formula & space group & case & functional & remark & result \\
\hline
calcium oxide (CaO) & Fm-3m & cleavage along the (110) plane, cut between atomic planes 1.69 Å apart, with Ca and O outermost on both sides & r²SCAN & - & traction (at a rigid opening of 1.4 Å) 14.3 GPa; traction (at a rigid opening of 1.9 Å) 8.65 GPa; traction (at a rigid opening of 2.6 Å) 3.84 GPa; traction (at a rigid opening of 3.6 Å) 1.11 GPa \\
barium zirconate (BaZrO$_{3}$) & Pm-3m & cleavage along the (100) plane, cubic perovskite structure, cut between atomic planes 2.10 Å apart, with Zr and O outermost on one side and Ba and O on the other & r²SCAN & - & traction (at a rigid opening of 0.15 Å) 12.0 GPa; traction (at a rigid opening of 0.3 Å) 17.0 GPa; traction (at a rigid opening of 0.45 Å) 18.3 GPa; traction (at a rigid opening of 0.6 Å) 17.7 GPa; traction (at a rigid opening of 0.8 Å) 15.6 GPa; traction (at a rigid opening of 1.05 Å) 12.4 GPa \\
aluminum nitride (AlN) & P6$_{3}$mc & cleavage fracture on a (10-10) plane decorated with C_Al substitutional defects, wurtzite structure, 1.62 C per nm² or 1 per 4 primitive cells of the plane, neutral cell, cut between atomic planes 1.79 Å apart, with Al and N outermost on both sides & r²SCAN & - & traction (at a rigid opening of 2.2 Å) 5.41 GPa \\
cobalt disilicide (CoSi$_{2}$) & Fm-3m & cleavage fracture on a (111) plane decorated with N_Si substitutional defects, fluorite-type structure, 2.05 N per nm² or 1 per 4 primitive cells of the plane, neutral cell, cut between atomic planes 1.53 Å apart, with Si outermost on both sides & r²SCAN & r2SCAN probably overstates the clean faces' magnetism & traction (at a rigid opening of 0.25 Å) 27.8 GPa; traction (at a rigid opening of 0.45 Å) 31.4 GPa; traction (at a rigid opening of 0.65 Å) 28.0 GPa; traction (at a rigid opening of 0.9 Å) 21.1 GPa; traction (at a rigid opening of 1.4 Å) 8.47 GPa; traction (at a rigid opening of 2.2 Å) 2.29 GPa \\
hafnium oxide (HfO$_{2}$) & Pca2$_{1}$ & cleavage along the (010) plane, polar orthorhombic structure, axes b < c < a, cut between atomic planes 0.71 Å apart, with O outermost on both sides & r²SCAN & - & traction (at a rigid opening of 0.15 Å) 29.4 GPa; traction (at a rigid opening of 0.3 Å) 42.8 GPa; traction (at a rigid opening of 0.45 Å) 46.7 GPa; traction (at a rigid opening of 0.6 Å) 45.1 GPa; traction (at a rigid opening of 0.8 Å) 39.0 GPa; traction (at a rigid opening of 1.05 Å) 29.5 GPa \\
phosphorus (P) & Cmce & cleavage along the (010) plane, black-phosphorus-type structure, axes a < c < b, cut between atomic planes 3.22 Å apart & r2SCAN+rVV10 & - & traction (at a rigid opening of 0.15 Å) 1.09 GPa; traction (at a rigid opening of 0.3 Å) 1.72 GPa; traction (at a rigid opening of 0.45 Å) 2.07 GPa; traction (at a rigid opening of 0.6 Å) 2.19 GPa; traction (at a rigid opening of 0.64 Å) 2.20 GPa; traction (at a rigid opening of 0.8 Å) 2.14 GPa \\
molybdenum (Mo) & Im-3m & cleavage fracture on a (100) plane decorated with Hf_Mo substitutional defects, 2.52 Hf per nm² or 1 per 4 primitive cells of the plane, neutral cell, cut between atomic planes 1.58 Å apart & r²SCAN & r2SCAN probably overstates the clean faces' magnetism & traction (at a rigid opening of 0.25 Å) 29.7 GPa; traction (at a rigid opening of 0.45 Å) 39.1 GPa; traction (at a rigid opening of 0.61 Å) 41.0 GPa; traction (at a rigid opening of 0.65 Å) 40.9 GPa; traction (at a rigid opening of 0.9 Å) 37.8 GPa; traction (at a rigid opening of 1.4 Å) 27.2 GPa \\
intermetallic Ni$_{2}$Al$_{3}$ & P-3m1 & cleavage along the (01-12) plane, D513 structure, cut between atomic planes 1.83 Å apart, with Ni and Al outermost on both sides & r²SCAN & the indices depend on the axes' setting, which may be turned 180° about c from the usual one & traction (at a rigid opening of 1.4 Å) 16.4 GPa; traction (at a rigid opening of 1.9 Å) 8.47 GPa; traction (at a rigid opening of 2.6 Å) 2.81 GPa; traction (at a rigid opening of 3.6 Å) 0.66 GPa \\
TaN & P-6m2 & cleavage through a sheet of O on N sites in the (10-10) plane, WC-type structure, 2.95 O per nm² or 1 per 4 primitive cells of the plane, neutral cell, cut between atomic planes 1.70 Å apart, with N outermost on one side and Ta on the other & r²SCAN & r2SCAN probably overstates the clean faces' magnetism & traction (at a rigid opening of 2.2 Å) 0.79 GPa \\
BaSnO3 & Pm-3m & cleavage on the (100) plane, cubic perovskite structure, cut between atomic planes 2.07 Å apart, with Ba and O outermost on one side and Sn and O on the other & r²SCAN & - & traction (at a rigid opening of 0.15 Å) 12.9 GPa; traction (at a rigid opening of 0.3 Å) 18.0 GPa; traction (at a rigid opening of 0.41 Å) 18.7 GPa; traction (at a rigid opening of 0.45 Å) 18.6 GPa; traction (at a rigid opening of 0.6 Å) 17.8 GPa; traction (at a rigid opening of 0.8 Å) 15.1 GPa \\
cobalt (Co) & P6$_{3}$/mmc & decohesion at a (0001) layer of interstitial fluorine atoms, 4.78 F per nm² or 1 per 4 primitive cells of the plane, neutral cell, cut between atomic planes 1.98 Å apart & PBEsol & - & traction (at a rigid opening of 0.25 Å) 11.0 GPa; traction (at a rigid opening of 0.45 Å) 13.3 GPa; traction (at a rigid opening of 0.51 Å) 13.3 GPa; traction (at a rigid opening of 0.65 Å) 13.0 GPa; traction (at a rigid opening of 0.9 Å) 11.1 GPa; traction (at a rigid opening of 1.4 Å) 6.62 GPa \\
copper (Cu) & Fm-3m & cleavage fracture on a (100) plane decorated with Be_Cu substitutional defects, 3.92 Be per nm² or 1 per 4 primitive cells of the plane, neutral cell, cut between atomic planes 1.79 Å apart & r²SCAN & - & traction (at a rigid opening of 2.2 Å) 5.09 GPa \\
VC & Fm-3m & cleavage on the (100) plane, cut between atomic planes 2.07 Å apart, with V and C outermost on both sides & r²SCAN & - & traction (at a rigid opening of 0.15 Å) 23.9 GPa; traction (at a rigid opening of 0.3 Å) 31.6 GPa; traction (at a rigid opening of 0.36 Å) 32.0 GPa; traction (at a rigid opening of 0.45 Å) 31.2 GPa; traction (at a rigid opening of 0.6 Å) 27.7 GPa; traction (at a rigid opening of 0.8 Å) 21.7 GPa \\